{"formula": "Sc2TeS2", "sg": "#71", "case": "interstitial hydrogen (H_{i})", "xc": "the study of a defect (r2SCAN+rVV10, against HSE06's band edges)", "mid-gap defect formation energy in the most favourable chemical-potential limit [eV]": 1.22}
{"formula": "Cd3TeSe2", "sg": "#36", "xc": "r2SCAN+rVV10", "volume per atom [Å³/atom]": 30.4}
{"formula": "CeNBr", "sg": "#129", "case": "interstitial sodium (Na_{i})", "xc": "the study of a defect (r2SCAN, against HSE06's band edges, with one trapped carrier's self-interaction removed)", "mid-gap defect formation energy in the most favourable chemical-potential limit [eV]": 0.39, "ΔEf of the interstitial (EF at mid-gap, μ of the pure element) [eV]": -1.08}
{"formula": "LiTlCdSe3", "sg": "#8", "xc": "HSE06 hybrid DFT", "calculated bandgap energy [eV]": 1.43}